Calculated properties

## TiW3 (Immm)
RPBE results
remark: +0.91 eV on another face
RPBE adsorption energy of H relative to that of OH: 0.50 eV

## Li3Cu8 (P-1)
RPBE results
remark: +0.96 eV and +0.61 eV on other faces
RPBE adsorption energy of H relative to that of OH: 0.22 eV

## Hf2Ta2Al3 intermetallic (P6/mmm, #191)
RPBE results
remark: +1.02 eV and +0.88 eV on other faces
RPBE adsorption energy of H relative to that of OH: 0.70 eV

## HfZrO (hafnium zirconium oxide) (P21/c, #14)
RPBE results
remark: +1.06 eV on another face
RPBE adsorption energy of H relative to that of OH: 1.26 eV

## Ti5InAl4 intermetallic (P4/mmm, #123)
RPBE results
remark: +0.98 eV and +0.66 eV on other faces
RPBE adsorption energy of H relative to that of OH: 1.10 eV

## ZrMoSi (zirconium molybdenum silicide) (Pnma, #62)
RPBE results
remark: +0.83 eV on another face
RPBE adsorption energy of H relative to that of OH: 0.29 eV

## SrCu2Al3 intermetallic (Cmcm, #63)
RPBE results
RPBE adsorption energy of H relative to that of OH: 1.24 eV

## Ti4ZnGa3 intermetallic (Fmmm, #69)
RPBE results
remark: +0.84 eV and +0.99 eV on other faces
RPBE adsorption energy of H relative to that of OH: 0.64 eV